Calculated properties

According to DFT-r2SCAN, Ga₈Ag₃La₃ (Immm) has a states at the Fermi level per eV per atom of its element (La 5d) of 0.34, a states at the Fermi level per eV per atom of its element (La 4f) of 0.068, a states at the Fermi level per eV per atom of its element (Ag 4d) of 0.052, a states at the Fermi level per eV per atom of its element (Ga 4s) of 0.039 and a states at the Fermi level per eV per atom of its element (Ga 4p) of 0.15.

At the DFT-r2SCAN level, Nb4Zn (C2/m) shows a states at the Fermi level per eV per atom of its element (Nb 4d) of 1.01 and a states at the Fermi level per eV per atom of its element (Zn 3d) of 0.026.

According to DFT-r2SCAN, AlMgYGe₂ (P3m1) has a states at the Fermi level per eV per atom of its element (Y 4d) of 0.25, a states at the Fermi level per eV per atom of its element (Al 3p) of 0.052, a states at the Fermi level per eV per atom of its element (Ge 4s) of 0.011 and a states at the Fermi level per eV per atom of its element (Ge 4p) of 0.10.

According to DFT-r2SCAN, LaAu3Al3 (Pmmn) has a states at the Fermi level per eV per atom of its element (La 5d) of 0.96, a states at the Fermi level per eV per atom of its element (La 4f) of 0.12, a states at the Fermi level per eV per atom of its element (Au 5d) of 0.082 and a states at the Fermi level per eV per atom of its element (Al 3p) of 0.37.

At the r2SCAN+rVV10 level, SrPdBi2 (P4/nmm) shows a states at the Fermi level per eV per atom of its element (Sr 4d) of 0.40, a states at the Fermi level per eV per atom of its element (Pd 4d) of 0.38, a states at the Fermi level per eV per atom of its element (Bi 6s) of 0.024 and a states at the Fermi level per eV per atom of its element (Bi 6p) of 0.58.

At the r2SCAN+rVV10 level, YLaTe₂ (R-3m) shows a states at the Fermi level per eV per atom of its element (La 5d) of 0.97, a states at the Fermi level per eV per atom of its element (La 4f) of 0.25, a states at the Fermi level per eV per atom of its element (Y 4d) of 0.84, a states at the Fermi level per eV per atom of its element (Te 5s) of 0.007 and a states at the Fermi level per eV per atom of its element (Te 5p) of 0.077.

According to DFT-r2SCAN, SrCaSn2 (Pmc21) has a states at the Fermi level per eV per atom of its element (Sr 4d) of 0.49, a states at the Fermi level per eV per atom of its element (Ca 3d) of 0.31, a states at the Fermi level per eV per atom of its element (Sn 5s) of 0.027 and a states at the Fermi level per eV per atom of its element (Sn 5p) of 0.25.

At the DFT-r2SCAN level, ZnAuCuSc (F-43m) shows a states at the Fermi level per eV per atom of its element (Sc 3d) of 1.08, a states at the Fermi level per eV per atom of its element (Cu 3d) of 0.11, a states at the Fermi level per eV per atom of its element (Au 5d) of 0.082 and a states at the Fermi level per eV per atom of its element (Zn 3d) of 0.009.

At the DFT-r2SCAN level, Zn₃Rh (Pmmn) shows a states at the Fermi level per eV per atom of its element (Rh 4d) of 0.54 and a states at the Fermi level per eV per atom of its element (Zn 3d) of 0.009.

At the DFT-r2SCAN level, ZnAg₂La₈ (C2/m) shows a states at the Fermi level per eV per atom of its element (La 5d) of 1.13, a states at the Fermi level per eV per atom of its element (La 4f) of 0.13, a states at the Fermi level per eV per atom of its element (Ag 4d) of 0.070 and a states at the Fermi level per eV per atom of its element (Zn 3d) of 0.020.

At the DFT-r2SCAN level, Pd3AgZn (C2/m) shows a states at the Fermi level per eV per atom of its element (Pd 4d) of 0.29, a states at the Fermi level per eV per atom of its element (Ag 4d) of 0.056 and a states at the Fermi level per eV per atom of its element (Zn 3d) of 0.006.

According to DFT-r2SCAN, CuNi₃La (Imma) has a states at the Fermi level per eV per atom of its element (La 5d) of 0.26, a states at the Fermi level per eV per atom of its element (La 4f) of 0.041, a states at the Fermi level per eV per atom of its element (Ni 3d) of 0.66 and a states at the Fermi level per eV per atom of its element (Cu 3d) of 0.14.

According to DFT-r2SCAN, PaInCoS₃ (Cmcm) has a states at the Fermi level per eV per atom of its element (Co 3d) of 0.58, a states at the Fermi level per eV per atom of its element (In 5s) of 0.009, a states at the Fermi level per eV per atom of its element (In 5p) of 0.034, a states at the Fermi level per eV per atom of its element (Pa 6d) of 0.16, a states at the Fermi level per eV per atom of its element (Pa 5f) of 0.31 and a states at the Fermi level per eV per atom of its element (S 3p) of 0.052.

According to DFT-r2SCAN, GaZn₃La₂ (Fmmm) has a states at the Fermi level per eV per atom of its element (La 5d) of 1.25, a states at the Fermi level per eV per atom of its element (La 4f) of 0.086, a states at the Fermi level per eV per atom of its element (Zn 3d) of 0.013, a states at the Fermi level per eV per atom of its element (Ga 4s) of 0.009 and a states at the Fermi level per eV per atom of its element (Ga 4p) of 0.43.

According to DFT-r2SCAN, GaPt₅Mg₂ (Pbam) has a states at the Fermi level per eV per atom of its element (Pt 5d) of 0.45, a states at the Fermi level per eV per atom of its element (Ga 4s) of 0.034 and a states at the Fermi level per eV per atom of its element (Ga 4p) of 0.25.

At the DFT-r2SCAN level, Zn₆Zr₂Hf (P6/mmm) shows a states at the Fermi level per eV per atom of its element (Hf 5d) of 1.38, a states at the Fermi level per eV per atom of its element (Zr 4d) of 1.56 and a states at the Fermi level per eV per atom of its element (Zn 3d) of 0.024.

At the DFT-r2SCAN level, MnPd6Zn5 (Cmmm) shows a states at the Fermi level per eV per atom of its element (Mn 3d) of 0.17, a states at the Fermi level per eV per atom of its element (Pd 4d) of 0.091 and a states at the Fermi level per eV per atom of its element (Zn 3d) of 0.005.

At the DFT-r2SCAN level, PtPd₅Sc₂ (Pbam) shows a states at the Fermi level per eV per atom of its element (Sc 3d) of 0.38, a states at the Fermi level per eV per atom of its element (Pd 4d) of 0.52 and a states at the Fermi level per eV per atom of its element (Pt 5d) of 0.70.

At the DFT-r2SCAN level, BiZr₃ (P4/mmm) shows a states at the Fermi level per eV per atom of its element (Zr 4d) of 1.10, a states at the Fermi level per eV per atom of its element (Bi 6s) of 0.018 and a states at the Fermi level per eV per atom of its element (Bi 6p) of 0.15.

According to DFT-r2SCAN, Ti4GeC2As (P-6m2) has a states at the Fermi level per eV per atom of its element (Ti 3d) of 0.57, a states at the Fermi level per eV per atom of its element (Ge 4s) of 0.008, a states at the Fermi level per eV per atom of its element (Ge 4p) of 0.12, a states at the Fermi level per eV per atom of its element (C 2p) of 0.027, a states at the Fermi level per eV per atom of its element (As 4s) of 0.004 and a states at the Fermi level per eV per atom of its element (As 4p) of 0.24.

At the DFT-r2SCAN level, Sn₃Ga₂Mg₄ (P-1) shows a states at the Fermi level per eV per atom of its element (Ga 4s) of 0.11, a states at the Fermi level per eV per atom of its element (Ga 4p) of 0.42, a states at the Fermi level per eV per atom of its element (Sn 5s) of 0.068 and a states at the Fermi level per eV per atom of its element (Sn 5p) of 0.40.

At the DFT-r2SCAN level, Au₃Mg₃Sr (P6₃/m) shows a states at the Fermi level per eV per atom of its element (Sr 4d) of 0.36 and a states at the Fermi level per eV per atom of its element (Au 5d) of 0.033.

According to DFT-r2SCAN, PtPd₃CaB (P6/mmm) has a states at the Fermi level per eV per atom of its element (Ca 3d) of 0.15, a states at the Fermi level per eV per atom of its element (Pd 4d) of 0.15, a states at the Fermi level per eV per atom of its element (Pt 5d) of 0.43 and a states at the Fermi level per eV per atom of its element (B 2p) of 0.28.

At the DFT-r2SCAN level, IrNiW₂ (Pmm2) shows a states at the Fermi level per eV per atom of its element (W 5d) of 0.61, a states at the Fermi level per eV per atom of its element (Ni 3d) of 0.64 and a states at the Fermi level per eV per atom of its element (Ir 5d) of 0.32.

At the DFT-r2SCAN level, Zn₂Pt₃Sr (P6/mmm) shows a states at the Fermi level per eV per atom of its element (Sr 4d) of 0.32, a states at the Fermi level per eV per atom of its element (Pt 5d) of 0.24 and a states at the Fermi level per eV per atom of its element (Zn 3d) of 0.010.

At the DFT-r2SCAN level, Al₂Zr₅C₃ (R-3m) shows a states at the Fermi level per eV per atom of its element (Zr 4d) of 0.40, a states at the Fermi level per eV per atom of its element (Al 3p) of 0.17 and a states at the Fermi level per eV per atom of its element (C 2p) of 0.040.

At the DFT-r2SCAN level, Mn₈ZrSc₃ (P1) shows a states at the Fermi level per eV per atom of its element (Sc 3d) of 0.82, a states at the Fermi level per eV per atom of its element (Zr 4d) of 0.89 and a states at the Fermi level per eV per atom of its element (Mn 3d) of 0.55.

At the DFT-r2SCAN level, Nb₂La₂O₅S₂ (I4/mmm) shows a states at the Fermi level per eV per atom of its element (La 5d) of 0.054, a states at the Fermi level per eV per atom of its element (La 4f) of 0.050, a states at the Fermi level per eV per atom of its element (Nb 4d) of 0.79, a states at the Fermi level per eV per atom of its element (O 2p) of 0.052 and a states at the Fermi level per eV per atom of its element (S 3p) of 0.012.

At the DFT-r2SCAN level, Pu₂CrNaN₄ (Cmcm) shows a states at the Fermi level per eV per atom of its element (Cr 3d) of 0.20, a states at the Fermi level per eV per atom of its element (Pu 6d) of 0.11, a states at the Fermi level per eV per atom of its element (Pu 5f) of 1.17 and a states at the Fermi level per eV per atom of its element (N 2p) of 0.064.

According to r2SCAN+U, Cr₄Cu₃AgO₁₂ (Im-3) has a states at the Fermi level per eV per atom of its element (Ag 4d) of 0.33, a states at the Fermi level per eV per atom of its element (Cu 3d) of 0.039, a states at the Fermi level per eV per atom of its element (Cr 3d) of 0.69 and a states at the Fermi level per eV per atom of its element (O 2p) of 0.29.

At the DFT-r2SCAN level, Pt₃Rh₃W₂ (Pm) shows a states at the Fermi level per eV per atom of its element (W 5d) of 1.12, a states at the Fermi level per eV per atom of its element (Rh 4d) of 1.05 and a states at the Fermi level per eV per atom of its element (Pt 5d) of 0.58.

At the DFT-r2SCAN level, RuNiScP₂ (I-4m2) shows a states at the Fermi level per eV per atom of its element (Sc 3d) of 0.62, a states at the Fermi level per eV per atom of its element (Ni 3d) of 0.75, a states at the Fermi level per eV per atom of its element (Ru 4d) of 0.88 and a states at the Fermi level per eV per atom of its element (P 3p) of 0.22.